When an O atom (neighbours Ga at 1.88 Å (which has 5 O), In at 2.06 Å (6 O), In at 2.17 Å (6 O); 3.12 Å from the defect) at an O vacancy (charge 0; the missing O was bonded to 3 Ga; nearest metals Ga at 1.5 Å, Ga at 1.5 Å, Ga at 2.4 Å, Ga at 3.0 Å and Ga at 3.0 Å) in amorphous In-Ga mixed oxide with a molar In-to-Ga ratio of 1:2 (broadened by 1 eV, energy scale aligned to the experimental peak of ZnO) is calculated with LAK with a full core hole on r²SCAN geometries (remark: not checked against measurements; a learned potential made the glass), the oxygen K-edge photoabsorption cross section at peak 1 of 5 is 0.77 Mb, the absolute height of the 2nd of 5 peaks in the oxygen K-edge absorption spectrum is 0.86 Mb, the oxygen K-edge X-ray absorption cross section at peak 3 of 5 is 0.76 Mb, the peak absorption cross section σ_peak at the oxygen K edge (4th peak out of 5) is 0.57 Mb and the peak absorption cross section σ_peak at the oxygen K edge (5th peak out of 5) is 0.52 Mb.